Calculated properties

With MACE-MPA-0+D3(BJ) (machine-learned potential), we obtain for an O-for-N substitution (O_N) (site 4 of 4) in GeSi2N4 in Cc (on 1 of 16 sublattice sites) a substitution energy of -1.8 eV.